Computed values

Compound  Symmetry  System  Theory  Lowest optical phonon at the zone centre (negative if imaginary) [cm⁻¹]
Ti<sub>2</sub>SSe<sub>3</sub>  Pm, No. 6  uniaxially strained by +3% along [100]  r²SCAN+D3(BJ)  -66.19
scandium tin telluride (ScSnTe)  P4/nmm, No. 129  -  GGA-PBEsol  40.58
intermetallic Rh<sub>4</sub>NiAu  P4/mmm, No. 123  -  DFT-LDA  84.59
rock-salt GaN  Fm-3m, No. 225  biaxial ε<sub>∥</sub> = -1%, (111) plane  HSE  278.2
In<sub>3</sub>AlNP<sub>3</sub>  Cm, No. 8  strained +5.4% in shear between [001] and [010]  r²SCAN  58.94
intermetallic CaPd<sub>2</sub>Sn  R-3m, No. 166  uniaxially strained by +1.5% along [1-100]  GGA-PBEsol  74.27
zinc mercury sulfide (ZnHg<sub>3</sub>S<sub>4</sub>)  R3m, No. 160  -  GGA-PBEsol  21.73
GaBAs<sub>2</sub>  R3m, No. 160  at 2.5 GPa  r²SCAN  86.84